{"formula": "TaMoS2Se2", "sg": "Pm", "case": "nanosheet, 2 layers", "xc": "PBE+D3(BJ)", "density of electronic states g(E) within roughly 0.2 eV on either side of the Fermi level [states/eV per atom]": 0.591}
{"formula": "YLuO3", "sg": "P3m1", "xc": "MACE-MPA-0 (machine-learned potential)", "average volume per atom [Å³ per atom]": 13.3}